formula; symmetry; system; functional; result
La2PtO4; I4/mmm; pressure: 2 GPa; revPBE; atomic volume 15 Å3/atom
AgTlSTe; P1; -; GGA-PBE; "density ρ 6.298 g/cm3; mean nearest-neighbour distance 2.627 Å; length of lattice vector a 7.694 Å; cell length b 7.699 Å; lattice constant c 8.905 Å; ⟨dNN⟩ (Tl site, 4-fold coordination) 2.780 Å"